According to DFT (PBEsol), Au3Cu [Pm-3m] (-4.5% uniaxial strain along [111]) (remark: doubtful) has a density of states within about 0.2 eV of the Fermi level of 0.290 states/eV per atom, a mean Fermi velocity of 9.005 10⁵ m/s and an energy relative to the unstrained cell of 11.53 meV/atom.
At the MS2 level, Ta3Mo4 [R3m] shows a density of states within about 0.2 eV of the Fermi level of 0.512 states/eV per atom.
At the r²SCAN+SOC level, InAl3 [Cmmm] shows a volume of 18.5 Å³ per atom.
At the hybrid DFT (HSE06) level, Sc3As2Se [Immm] shows a calculated band gap of 0.00 eV.